First-principles data

r²SCAN+SOC predicts that rhombohedral Mg2Zn3S4Se (space group R3m, no. 160) has a ΔE_f of -1.22 eV per atom.

GGA-PBEsol predicts that ZrCoNi4 (space group F-43m) (at 2.5 GPa) has a density of states N(E) averaged over approximately E_F ± 0.2 eV of 1.245 states/eV per atom, a spin polarization near the Fermi level of -54.36 % and a largest on-site spin moment of 1.571 μ_B.